{"formula": "α-quartz silicon dioxide", "case": "Hf_Si-Hf_Si pair, energetically preferred configuration in each charge state", "xc": "HSE06", "remark": "the pair may not be bound; not checked against measurements", "transition level ε(0/-1) measured from the VBM [eV]": 7.07, "pressure coefficient of ε(0/-1) − E_V [meV/GPa]": 45, "d(E_C − E_T)/dp, 0/-1 level [meV/GPa]": 61}
{"formula": "vacancy on the Ga site near the interface of SiO2 on both polar surfaces of GaN", "case": "GaN (0001) Ga-face against SiO2, interface 1, 3.3 Å into GaN, site bonded to 4 N", "xc": "HSE06", "remark": "one site in one model; this method missed its lab check", "isotropic 14N hyperfine splitting constant of the atom bearing the most spin density, in the -1 charge state [MHz]": 18.3}
{"formula": "Si(100)-(2×1):OH,H (1 OH + 1 H per dimer, all OH on one side of the row)", "case": "reaction O-H* + O-Sn(NMe2)3* → (O)2Sn(NMe2)2* + HNMe2 (later ligand exchange; following O-H* + Sn(NMe2)4 → O-Sn(NMe2)3* + HNMe2; the grafted Sn is bonded to one O of the surface), 1.18 nm² surface cell", "xc": "HSE06-D3(BJ)//r2SCAN+rVV10 with a ωB97M-V cluster correction", "remark": "not checked against measurements; may be largely strain", "ΔE_rxn (to separated products) [eV]": 0.27, "surface reaction energy before desorption of the gaseous product [eV]": -0.29, "energy required to desorb the gaseous product [eV]": 0.56}
{"formula": "CaF2", "sg": "Fm-3m", "case": "La migration by the interstitial mechanism, path: the lowest for long-range travel, charge +3", "xc": "r2SCAN", "remark": "it may have changed its form; not checked against measurements", "migration barrier at a hydrostatic volumetric strain of -1.5% [eV]": 3.336, "migration energy at -2% biaxial strain in the (001) plane for the most favorable orientation [eV]": 3.395}